Simulation summary

crystal; space group; theory; remark; highest zone-center phonon frequency [cm-1]
HfPdPb; F-43m; LDA; without LO-TO splitting; 185
C28Cl14O6; P21/c; SevenNet-0+D3(BJ) (machine-learned potential); without LO-TO splitting; 1792
BaPb2Ta2O8; R3m; SevenNet-l3i5+D3(BJ) (machine-learned potential); without LO-TO splitting; 896
V7Ir; I4/mmm; HSE06; without LO-TO splitting; 332